First-principles data

PtTiSSe3 [Pm], +1.5% biaxial strain in the (100) plane; optB88-vdW; lowest optical phonon at the zone centre (negative if imaginary) 81.81 cm⁻¹
V2Sc2O7 [C2/m]; hybrid DFT (HSE06); largest spin moment on one atom 0.872 μB
SnCdCu2S2Se2 [Fmm2]; PET-MAD-S 1.6 (machine-learned potential); shear modulus (Hill average) 21.96 GPa; Young's modulus (Hill average) 58.98 GPa; Poisson's ratio (Hill average) 0.343; longitudinal speed of sound in a polycrystal 4.176 km/s; transverse speed of sound in a polycrystal 2.041 km/s; elastic Debye temperature 240.5 K
V2ZrS5Se [Cm]; r2SCAN+rVV10; lowest optical phonon at the zone centre (negative if imaginary) 64.42 cm⁻¹
wurtzite zinc telluride; DFT (PBEsol); energy relative to the zinc blende structure 6.63 meV/atom
Nb3TaB3C [Cm]; DFT (r2SCAN); density 9.398 g/cm³; mean distance to the nearest neighbour 2.119 Å; lattice constant a 6.567 Å; lattice constant b 6.254 Å; lattice constant c 4.638 Å; β of the conventional cell 110.7 °
PbO [I4/m], +1.2% shear strain between [100] and [001]; HISS (remark: doubtful: the k-points may have missed a band edge, or a crossing of bands); calculated band gap 2.4 eV; vs experimental value: unstrained PbO (α-PbO litharge, tetragonal, P4/nmm): band gap 1.92 eV
In3AlNP3 [Cm], +1.2% shear strain between [100] and [010]; GFN1-xTB (tight binding); lowest optical phonon at the zone centre (negative if imaginary) 44.44 cm⁻¹